First-principles data

We ran r2SCAN+rVV10 with HSE06 band edges on Pm-3m SrTiO3(110) on Immm CsS(011) and found that its band offset VBM(film) − VBM(substrate) is -2.07 eV and its band offset CBM(film) − CBM(substrate) is -1.43 eV.

We ran r²SCAN on Ni2Ga3/AlP(001) and found that its interfacial energy σ is 1.25 J m⁻².

When Pm-3m RuAl(110) on P21/m HfSe3(001) is calculated with r2SCAN+rVV10 (remark: this method failed a lab check: work of separation), the ideal work of separation is 1.66 J m⁻².

We ran r2SCAN with HSE06 band edges on amorphous Al2O3 with a crystalline NbWC2 overlayer (remark: a learned potential made the glass; doubtful) and found that its Schottky barrier height for holes is 4.406 eV.

When tetragonal MgGeP2(110) on tetragonal ZnSiAs2(110) is calculated with HSE (remark: not checked against measurements), the band offset VBM(film) − VBM(substrate) is -0.65 eV and the band offset CBM(film) − CBM(substrate) is -0.26 eV.

We ran a dielectric-dependent hybrid+SOC on the BaTiO3/SrZrO3 heterojunction on a (001) PbSnO3 substrate (remark: this method failed a lab check: barrier for electrons) and found that its band offset CBM(second layer) − CBM(first layer) is 1.933 eV.

We ran r²SCAN on Ge-doped type-B CoSi2/Si(111) interface (Ge on Si site) (1.95×10¹⁴ per cm²) (remark: the contact is strongly strained; an idealized interface; this method failed its lab check) and found that its solute segregation energy ΔE_seg referenced to a bulk-like site in Si is -0.05 eV, its ΔE_seg (CoSi2 bulk → interface) is -0.69 eV and its energy to move the dopant from the silicon interior to the CoSi2 interior is 0.64 eV.

When Au(111)/AlF3(01−12) (rhombohedral trifluoride type) is calculated with r2SCAN+rVV10 (remark: this method failed a lab check: a work of adhesion's change between two substrates), the ideal work of separation is 0.29 J m⁻², the work of adhesion (limited to the metal's work of cohesion) is 0.29 J m⁻² and the wetting angle θ is 139 deg.